Calculated properties

Zn2SiGeAs4 (Ama2); r²SCAN; average nearest-neighbor distance around Si (CN = 4) 2.378 Å
SnSrBa2O (P4/mmm); LDA; Hill shear modulus 32.27 GPa; VRH-averaged elastic modulus E 79.35 GPa; VRH Poisson's ratio 0.230; aggregate compressional wave velocity V_P 4.010 km/s; polycrystalline shear wave velocity 2.375 km/s; elastic Debye temperature θ_D 255.3 K
NbTa2Sc3C6 (010) (C2/m), d_slab = 9.5 Å; HSEsol+SOC; work function φ 3.69 eV
Cd2PbTe3 (Pmn21), neutral vacancy on the tellurium sublattice (next to 3 Cd and 1 Pb), 24-atom supercell, referenced to the pure elements; PBEsol; energy of formation 2.42 eV